Computed values

[DFT (r2SCAN)] low quartz (SiO2), silicon-site carbon complexed with a hydrogen interstitial, defect charge +1, C1 point symmetry: length of the defect's H-O bond = 0.969 Å, H···A distance (A = nearest acceptor faced by the defect H, here O) = 2.182 Å, average distance between the defect C atom and 3 neighboring O atoms = 1.280 Å, net integrated spin magnetization = 0 μ_B
[PBEsol at r2SCAN's lattice] rhombohedral LaAlO3 (R-3c, rhombohedral), hydrogen interstitial, defect charge +1, C1 point symmetry: length of the defect's H-O bond = 1.006 Å, H···A distance (A = nearest acceptor faced by the defect H, here O) = 1.679 Å
[RPBE at r2SCAN's lattice] Si2N2O (Cmc21, orthorhombic), silicon-site boron complexed with a hydrogen interstitial, defect charge 0, C1 point symmetry: length of the defect's H-O bond = 0.968 Å, H···A distance (A = nearest acceptor faced by the defect H, here N) = 2.543 Å, average distance between the defect B atom and 3 neighboring N atoms = 1.491 Å
[PBEsol at r2SCAN's lattice] wurtzite ZnO (P63mc), Ag on Zn's site next to interstitial H, charge 0, Cs symmetry: length of the defect's H-O bond = 0.999 Å
[HSE06 at r2SCAN's lattice] monoclinic Ga2O3, oxygen-site sulfur complexed with a hydrogen interstitial, C1-symmetric defect at the 3-fold O site, q = +1 (remark: the structure may be metastable in r2SCAN): length of the defect's H-O bond = 0.972 Å, H···A distance (A = nearest acceptor faced by the defect H, here O) = 2.466 Å
[RPBE at r2SCAN's lattice] InGaZnO4 (P2/m, monoclinic), gallium monovacancy complexed with a hydrogen interstitial, ordered rows of Ga and Zn, defect charge -2, Cs point symmetry: length of the defect's H-O bond = 0.993 Å, H···A distance (A = nearest acceptor faced by the defect H, here O) = 1.948 Å